DFT results

FeSc2Se4 (Fd-3m, #227) by PBE => net spin moment 0.57 μB per atom
S8Sn3Ti (Pm, #6) by rev-vdW-DF2 => formation energy from the elements -0.71 eV atom⁻¹
CoMn2Pt (C2/m, #12), at 7.5 GPa by LDA => calculated band-gap energy 0.00 eV
calcium-ferrite-type CaCo2O4 by PBE+U => average volume per atom 9.6 Å^3/atom
Ba2ZrTiO6 (P4/mmm), started as Pmm2 by rigid-ion Morse (force field) => average volume per atom 13.8 Å^3/atom
Co3IrSi4 (R3) by PET-OMat-S (machine-learned potential) => lowest zone-centre optic mode frequency (negative when imaginary) 121.3 cm-1
Ruddlesden-Popper HfO4Sr2 (I4/mmm, #139), at 4 GPa by PBE => εs 63.6
Fe4InLiO8 (F-43m, #216) by MACE-MPA-0 (machine-learned potential) (remark: not the ground state) => K0 132 GPa